First-principles data

Q: What does LDA (VWN) give for Hf3Nb2N5 (space group R-3m) (at 12 GPa)?
A: The DOS within ~0.2 eV of EF is 0.332 states/eV per atom.

Q: What does DFT (PBE) give for N₅Nb₃Ta₂ (space group #187) (+2.4% (0001) biaxial strain) (remark: doubtful)?
A: The DOS within ~0.2 eV of EF is 0.096 states/eV per atom.